DFT results

| Compound | System | Method | Remark | Result |
|---|---|---|---|---|
| wurtzite AlN with Li on 12.5% of the cation sites and Hf on 25% of the cation sites | stress-free, one quasi-random Al30Hf12Li6N48 cell, single domain | r2SCAN+rVV10 | this method missed its lab check | piezoelectric charge constant d33 43.2 pm/V; piezoelectric charge constant d31 -14.8 pm/V; piezoelectric charge constant d15 -1.8 pm/V; d33,f of a substrate-clamped film along the c axis 20.64 pm/V |
| polar orthorhombic (Pca21) ZrO2 with Ti on 18.8% of the cation sites | stress-free, one quasi-random Zr26Ti6O64 cell, single domain, axis 1 the long one and 3 along the polarization as counted from fluorite | r²SCAN | not checked against measurements; uncertain, as one strain is very soft; functionals disagree widely | piezoelectric charge constant d33 -4.1 pm/V |